Simulation summary

* HfMoO$_4$ (C2/m): r²SCAN net magnetization 0.00 μB/atom
* Ag$_2$CdSiSe$_2$S$_2$ (C2): r2SCAN+rVV10 net magnetization 0.00 μB/atom
* sodium tetrasulfide (I-42d): r²SCAN net magnetization 0.00 μB/atom
* Mg$_2$CdO$_3$ (P-3m1): r2SCAN+rVV10 net magnetization 0.00 μB/atom
* PrAuSn (P63mc): r²SCAN (remark: 4f moments left out) net magnetization 0.00 μB/atom
* BaFeTeO6 (C2): r²SCAN net magnetization 0.00 μB/atom
* cubic antiperovskite potassium auride oxide: r²SCAN net magnetization 0.00 μB/atom
* LiSrGe$_2$ (Pnma): r²SCAN net magnetization 0.00 μB/atom
* 9R Li (R-3m): rev-vdW-DF2 net magnetization 0.00 μB/atom
* NbMoC (Fdd2): r²SCAN net magnetization 0.00 μB/atom
* niobium trisulfide-HP (P2$_1$/m): r2SCAN+rVV10 net magnetization 0.00 μB/atom
* CrGa$_2$ (P4/mmm): r²SCAN net magnetization 0.00 μB/atom
* titanium dioxide-II: HSE06 net magnetization 0.00 μB/atom
* Sc5Si2S2 (Cmce): r²SCAN net magnetization 0.21 μB/atom
* LaC (I4/mmm): r²SCAN net magnetization 0.48 μB/atom
* K2GdCl5 (Pnma): r2SCAN+rVV10 (remark: the magnetic order is undecided) net magnetization 0.88 μB/atom
* BaCo$_2$(PO$_4$)$_2$ (P-3): r2SCAN+U net magnetization 0.00 μB/atom
* Sr$_2$SbCl (I4$_1$/amd): r²SCAN net magnetization 0.00 μB/atom
* V$_3$N$_2$ (Pmn2$_1$): PBEsol net magnetization 0.00 μB/atom
* Cs$_2$Se$_3$ (Cmc2$_1$): r2SCANh net magnetization 0.00 μB/atom
* anticotunnite sodium sulphide: vdW-DF-cx net magnetization 0.00 μB/atom
* wadeite-type potassium tetrasilicate: r2SCAN+rVV10 net magnetization 0.00 μB/atom
* Sc2RhAl (Fm-3m): r²SCAN net magnetization 0.00 μB/atom
* BaCoF$_6$ (R-3m): r2SCAN+U net magnetization 0.00 μB/atom
* Ca$_2$Er$_3$Te$_6$ (C2/m): r2SCAN+rVV10 (remark: 4f moments left out) net magnetization 0.00 μB/atom
* ZnAl$_4$ (R-3m): r²SCAN net magnetization 0.00 μB/atom
* Ca4SiO6 (R-3c): r²SCAN net magnetization 0.00 μB/atom
* MgZn$_3$Se$_4$ (P-43m): r²SCAN net magnetization 0.00 μB/atom
* Ti$_8$N$_5$ (R-3m): r²SCAN net magnetization 0.00 μB/atom
* Y$_3$MoO$_6$ (R-3): r2SCAN+U net magnetization 0.00 μB/atom
* vanadium (Pm-3n): r2SCAN+rVV10 (remark: the magnetic order is undecided) net magnetization 0.00 μB/atom
* Sc$_2$CoIn (P4/mmm): r²SCAN (remark: the magnetic order is undecided) net magnetization 0.25 μB/atom